Computed values

formation of B(NH2)3 and B(OH)2(NH2) from B(NH2)2(NHB(OH)(NH2)) and H2O in aqueous solution, undissociated molecules at 1 mol/L in pure water, no explicit solvent by ωB97M-V/SMD//B3LYP-D4 (remark: checked against only a few measurements) → Gibbs energy of reaction at 25 °C -40.1 kJ/mol, electronic energy of reaction -17.8 kJ/mol
aqueous reaction H2O + H16Si10 (SMILES [SiH2]1[SiH]2[SiH2][SiH]3[SiH2][SiH]1[SiH2][SiH]([SiH2]2)[SiH2]3) → H18OSi10 (SMILES O[SiH2][SiH]1[SiH2][SiH]2[SiH2][SiH2][SiH2][SiH]([SiH2]1)[SiH2]2), undissociated molecules at 1 mol/L in pure water, no explicit solvent by LC-ωPBE-D3(BJ)/SMD//B3LYP-D4 (remark: checked against only a few measurements) → Gibbs energy of reaction at 25 °C -14.2 kJ/mol
conversion of CH3C(O)OOH and SiH2(OH)(PH2) to CH3COOH and SiH2(OH)(OPH2) in an aqueous medium, undissociated molecules at 1 mol/L in pure water, no explicit solvent by ωB97M-V/C-PCM//B3LYP-D4 (remark: checked against only a few measurements) → Gibbs energy of reaction at 25 °C -403.8 kJ/mol
conversion of HF and SiF2(OH)(CH2SiH3) to SiH3(CH3) and SiF3(OH) in an aqueous medium, undissociated molecules at 1 mol/L in pure water, no explicit solvent by LC-ωPBE-D3(BJ)/SMD//B3LYP-D4 (remark: checked against only a few measurements; the continuum hydrates HF too weakly) → Gibbs energy of reaction at 25 °C -100.4 kJ/mol
NH2OH + Si(OH)3(OAl(OH)2(H2O)) → Al(OH)2(ONH2)(H2O) + Si(OH)4 (in water), undissociated molecules at 1 mol/L in pure water, no explicit solvent by r2SCAN-D4/SMD//B3LYP-D4 (remark: checked against only a few measurements) → Gibbs energy of reaction at 25 °C -9.6 kJ/mol
conversion of H2O2 and GeH2(OH)(SiH3) to H2O and GeH2(OOH)(SiH3) in an aqueous medium, undissociated molecules at 1 mol/L in pure water, no explicit solvent by DLPNO-CCSD(T)/CBS//B3LYP-D4 plus ωB97M-V/SMD solvation (remark: checked against only a few measurements) → Gibbs energy of reaction at 25 °C 3.7 kJ/mol
conversion of H2O and InCl2(AsH2)(H2O) to AsH3 and InCl2(OH)(H2O) in an aqueous medium, undissociated molecules at 1 mol/L in pure water, no explicit solvent by LC-ωPBE-D3(BJ)/SMD//B3LYP-D4 (remark: checked against only a few measurements) → Gibbs energy of reaction at 25 °C 44.6 kJ/mol
conversion of SiF(CH3)2(OSiH3) and HF to SiF2(CH3)2 and SiH3(OH) in an aqueous medium, undissociated molecules at 1 mol/L in pure water, no explicit solvent by PBE0-D3(BJ)/SMD//B3LYP-D4 (remark: checked against only a few measurements; the continuum hydrates HF too weakly) → Gibbs energy of reaction at 25 °C -29.9 kJ/mol
conversion of HF and SiH3Br to HBr and SiH3F in an aqueous medium, undissociated molecules at 1 mol/L in pure water, no explicit solvent by PBE0-D3(BJ)/SMD//B3LYP-D4 (remark: checked against only a few measurements; the continuum hydrates HF too weakly) → Gibbs energy of reaction at 25 °C -18.2 kJ/mol
reaction of H3PO4 with Ge(OH)3(OGeF2(OH)) in aqueous solution to form P(O)(OH)2(OGeF2(OH)) and Ge(OH)4, undissociated molecules at 1 mol/L in pure water, no explicit solvent by DLPNO-CCSD(T)/CBS//B3LYP-D4 plus ωB97M-V/SMD solvation (remark: checked against only a few measurements) → Gibbs energy of reaction at 25 °C 15.7 kJ/mol
conversion of H2O and Zr(OH)3(NHZrF3) to Zr(OH)3(NH2) and ZrF3(OH) in an aqueous medium, undissociated molecules at 1 mol/L in pure water, no explicit solvent by ωB97M-V/SMD//B3LYP-D4 (remark: checked against only a few measurements) → Gibbs energy of reaction at 25 °C -63.1 kJ/mol, electronic energy of reaction -55.1 kJ/mol
conversion of H2O and GeH3(GeH3) to GeH4 and GeH3(OH) in an aqueous medium, undissociated molecules at 1 mol/L in pure water, no explicit solvent by DLPNO-CCSD(T)/CBS//B3LYP-D4 plus ωB97M-V/SMD solvation (remark: checked against only a few measurements) → Gibbs energy of reaction at 25 °C 9.5 kJ/mol